Calculated properties

* LiY3 [#194]: HSE03 (remark: doubtful: the cell and its end members may not have kept one structure) mixing energy relative to Li and Y in the P63/mmc structure 199.8 meV per atom